DFT results

We ran HSE06 on a (010)-oriented surface of Ag$_{2}$Al (No. 8) (5.8-Å-thick slab) and found that its work function φ is 4.20 eV.
We ran r2SCAN+SOC on a (10$\bar{1}$0)-oriented surface of Hf$_{3}$IrAu$_{2}$Al$_{3}$ (No. 189) (11.6-Å-thick slab) and found that its work function φ is 3.70 eV.
When the (100) surface of Ag2In3 (C2/m) (9.0 Å film) is calculated with PBEsol (remark: doubtful: the k-mesh, or the interpolation on it, may be too coarse), the work function φ is 4.22 eV.
We ran r2SCAN on the (100) surface of SrPd2InSi (P4/nmm) (8.7 Å film) and found that its work function φ is 3.60 eV.
When a (010)-oriented surface of Sc$_{6}$SeS$_{5}$ (No. 12) (5.5-Å-thick slab) is calculated with r2SCAN, the work function φ is 2.77 eV.
We ran r2SCAN on a (001)-oriented surface of Ag$_{4}$Zn$_{2}$Ga$_{5}$ (No. 12) (6.3-Å-thick slab) and found that its work function φ is 4.39 eV.
When a (110)-oriented surface of HfTa$_{4}$C$_{5}$ (No. 139) (8.9-Å-thick slab) is calculated with GAM, the work function φ is 3.31 eV.
When a (010)-oriented surface of Sc$_{7}$Rh$_{2}$Se$_{2}$ (No. 44) (21.0-Å-thick slab) is calculated with r2SCAN, the work function φ is 3.77 eV.
When a (100)-oriented surface of Pd$_{2}$Ni (No. 139) (5.4-Å-thick slab) is calculated with optB88-vdW, the work function φ is 4.93 eV.
We ran r2SCAN on a (010)-oriented surface of Ta$_{2}$Ti$_{3}$C$_{5}$ (No. 71) (8.7-Å-thick slab) and found that its work function φ is 3.85 eV.
When a (11$\bar{2}$0)-oriented surface of NbPtGe (No. 187) (12.9-Å-thick slab) is calculated with PBEsol, the work function φ is 4.76 eV.
We ran r2SCAN on a (010)-oriented surface of TaNiP (No. 62) (5.3-Å-thick slab) and found that its work function φ is 4.57 eV.